Calculated properties

## CuTa (space group P-6m2)
hybrid DFT (HSE06) results
remark: without LO-TO splitting
highest-frequency Γ mode without LO–TO splitting: 205 1/cm

## molybdenum mononitride (space group P63/mmc), -2.4% biaxial strain in the (11-20) plane
hybrid DFT (HSE06) results
remark: without LO-TO splitting
highest-frequency Γ mode without LO–TO splitting: 676 1/cm

## alpha-Bi2O5Se
r2SCAN+D3(BJ) results
remark: without LO-TO splitting
highest-frequency Γ mode without LO–TO splitting: 818 1/cm

## ClNaO2 (space group C2/c)
MACE-MPA-0 (machine-learned potential) results
remark: without LO-TO splitting
highest-frequency Γ mode without LO–TO splitting: 785 1/cm

## Mg5Sr (space group P6/mmm)
vdW-DF2 results
remark: without LO-TO splitting
highest-frequency Γ mode without LO–TO splitting: 266 1/cm

## WTaC2 (space group Pmm2)
HISS results
remark: without LO-TO splitting
highest-frequency Γ mode without LO–TO splitting: 674 1/cm

## O8Se3Te (space group Ama2), -3% uniaxial strain along [010]
HSE06+D3(BJ) results
remark: without LO-TO splitting
highest-frequency Γ mode without LO–TO splitting: 940 1/cm

## AgInZnZr (space group P4mm)
DFT-PBEsol results
remark: without LO-TO splitting
highest-frequency Γ mode without LO–TO splitting: 192 1/cm

## ordered In0.6Al0.4P0.6Sb0.4 (space group R3m), +2.25% shear strain between [11-20] and [0001]
DFT (r2SCAN) results
remark: without LO-TO splitting
highest-frequency Γ mode without LO–TO splitting: 428 1/cm

## Hf2Ti2Ru (space group R-3m)
DFT (r2SCAN) results
remark: without LO-TO splitting
highest-frequency Γ mode without LO–TO splitting: 249 1/cm

## GaSbTe3 (space group P21/m)
MACE-MPA-0+D3(BJ) (machine-learned potential) results
remark: without LO-TO splitting
highest-frequency Γ mode without LO–TO splitting: 183 1/cm

## ordered In0.25Ga0.75P0.5As0.5 (space group P3m1), at 1 GPa
DFT (r2SCAN) results
remark: without LO-TO splitting
highest-frequency Γ mode without LO–TO splitting: 376 1/cm

## ZnCrF6 (space group R-3), -1.2% uniaxial strain along [0001]
DFT-PBEsol results
remark: without LO-TO splitting
highest-frequency Γ mode without LO–TO splitting: 630 1/cm

## AgO4Ru (space group I-4)
MACE-MPA-0 (machine-learned potential) results
remark: without LO-TO splitting
highest-frequency Γ mode without LO–TO splitting: 756 1/cm

## potassium diiodoaurate (space group C2/m)
DFT-PBEsol results
remark: without LO-TO splitting
highest-frequency Γ mode without LO–TO splitting: 202 1/cm

## CaF6Mn (space group R-3)
HISS results
remark: without LO-TO splitting
highest-frequency Γ mode without LO–TO splitting: 675 1/cm